DFT results

Si(001)-(2×1) with SB steps having rebonded edges and H passivation away from the reaction site, reaction SiH2I2(g) → SiH2I* + I* (dissociative adsorption) at two neighbouring rebonded atoms at a step's foot (bare Si and bare Si), 4.73 nm² cell by transition-state theory on rev-vdW-DF2//r²SCAN+rVV10 (remark: r2SCAN+rVV10 missed its lab check on barriers) -> log10 of the reaction rate per free site in s⁻¹ from the gas at 1 Torr and 800 °C 3.8, log10 of the reaction rate per free site in s⁻¹ from the gas at 1 Torr and 1000 °C 3.4, common logarithm of the rate constant in s⁻¹ for the adsorbed reactant to cross the barrier at 400 °C 11.8, common logarithm of the rate constant in s⁻¹ for the adsorbed reactant to cross the barrier at 600 °C 11.9, common logarithm of the rate constant in s⁻¹ for the adsorbed reactant to cross the barrier at 800 °C 12.0, common logarithm of the rate constant in s⁻¹ for the adsorbed reactant to cross the barrier at 1000 °C 12.1